Computed values

- magnesium oxide, N substituting for O next to Na substituting for Mg, charge state +3, total spin 1/2, approximate point group C1: hybrid DFT (HSE06) total magnesium spin population 0.03 electrons, total nitrogen spin population 0.56 electrons, total sodium spin population 0.00 electrons, total oxygen spin population 0.41 electrons